Computed values

[RPBE on rescaled r2SCAN geometries] NiAl (Pm-3m), free-standing 0.56 nm diameter [100] nanowire, 6 atoms per repeat, as Al3Ni3 (remark: this method missed its lab check on elements' work functions): WF = 4.24 eV
[RPBE on rescaled r2SCAN geometries] Os (P63/mmc), free-standing 1.5 nm diameter [0001] nanowire, 54 atoms per repeat (remark: this method missed its lab check on elements' work functions): WF = 4.83 eV
[RPBE on rescaled r2SCAN geometries] tetragonal MoSi2 (#139), unsupported 1.19-nm-thick nanosheet with (101) faces, made, 12 atomic planes, both surfaces ending in Si 0.99 Å above the adjacent Mo plane as cut (remark: this method missed its lab check on elements' work functions): WF = 4.89 eV
[PBEsol on rescaled r2SCAN geometries] PtSi (Pnma), free-standing 0.9 nm thick (010) film, 5 atomic layers (remark: this method missed its lab check on elements' work functions): WF = 5.00 eV
[rev-vdW-DF2] an adlayer of atomic N on Si-terminated TaSi2(10-12), 1.53 nm² cell (remark: the surface itself rearranges; may be far too high, as forms that rebuild the surface were set aside): φ (coverage 16.4 nm⁻²) = 5.44 eV, mean Bader partial charge summed over each adsorbate, at 16.4 adsorbates per square nanometer = -1.96 e
[rev-vdW-DF2] adsorbed AlCl on the (0001) surface of ruthenium, slab cell with a surface area of 1.02 nm² (remark: at best metastable in rev-vdW-DF2; a forced packing, past saturation): φ (coverage 13.8 nm⁻²) = 4.81 eV
[RPBE on rescaled r2SCAN geometries] cubic NiSi2 (#225), unsupported 0.62-nm-thick nanosheet with (111) faces, made, 6-atomic-layer slab, Si-terminated on both sides, unrelaxed spacing of 0.78 Å to the subsurface Ni layer, ordered F adlayer of 8 atoms/nm² on the top surface (remark: this method missed its lab check on elements' work functions): (Φ_top + Φ_bottom)/2 = 5.88 eV
[rev-vdW-DF2] adlayer of iPr-dad on Al/Co-terminated CoAl(110), 1.6 nm² cell, iPr-dad: 1,4-diisopropyl-1,4-diazabutadiene (remark: a forced packing, past saturation): φ (coverage 2.5 nm⁻²) = 3.09 eV, mean Bader partial charge summed over each adsorbate, at 2.5 adsorbates per square nanometer = -1.64 e
[RPBE on rescaled r2SCAN geometries] cubic Ir (#225), freestanding [100]-oriented nanowire, 0.65 nm in diameter,, 9 atoms/cell (remark: this method missed its lab check on elements' work functions): WF = 4.59 eV
[RPBE//r2SCAN+rVV10] Al(111) slab, initially bare, with Br surface coverage of 10.9 atoms per square nanometre, 0.83 nm² slab cell (remark: a rebuilt layer, which a real surface needn't reach; r2SCAN+rVV10 missed its lab check on level shifts): φ = 5.40 eV, Δφ vs. the unmodified surface = 1.38 eV
[rev-vdW-DF2] an adlayer of atomic H on Si-terminated C49-TiSi2(021) (axes a < c < b), 1.36 nm² cell (remark: lies above a mixture of thinner and denser layers in rev-vdW-DF2): φ (coverage 7.4 nm⁻²) = 4.55 eV, mean Bader partial charge summed over each adsorbate, at 7.4 adsorbates per square nanometer = -0.61 e
[rev-vdW-DF2] adsorbed CH3 on the (110) surface of molybdenum, slab cell with a surface area of 1.12 nm² (remark: at best metastable in rev-vdW-DF2; a forced packing, past saturation): φ (coverage 12.5 nm⁻²) = 3.81 eV, mean Bader partial charge summed over each adsorbate, at 12.5 adsorbates per square nanometer = -0.46 e
[r2SCAN+rVV10] pseudomorphic Zn/ML-WS2, where ML denotes a single layer of WS2, 2 monolayers: work function (WF) = 4.25 eV, nearest-neighbour distance between first-layer atoms and substrate S atoms = 2.53 Å, Bader atomic charge averaged over the first layer = 0.11 e, top-layer spin magnetic moment per atom (Hirshfeld, absolute value) = 0.00 μ_B
[rev-vdW-DF2] (100) facet of CoSi, Co/Si-terminated, with adsorbed NO, slab cell with a surface area of 1.17 nm²: φ (coverage 6.8 nm⁻²) = 5.14 eV, mean Bader partial charge summed over each adsorbate, at 6.8 adsorbates per square nanometer = -0.60 e, φ (coverage 8.5 nm⁻²) = 5.36 eV, mean Bader partial charge summed over each adsorbate, at 8.5 adsorbates per square nanometer = -0.63 e, φ (coverage 13.7 nm⁻²) = 6.18 eV, mean Bader partial charge summed over each adsorbate, at 13.7 adsorbates per square nanometer = -0.57 e
[RPBE on rescaled r2SCAN geometries] cubic RuAl (#221), unsupported 1.9-nm-thick nanosheet with (110) faces, made, 9 monolayers (remark: this method missed its lab check on elements' work functions): WF = 4.59 eV
[RPBE//r2SCAN+rVV10] initially bare Cu(111), after adsorbing 6.1 S per nm², 0.66 nm² cell (remark: r2SCAN+rVV10 missed its lab check on level shifts): φ = 5.70 eV, Δφ vs. the unmodified surface = 1.04 eV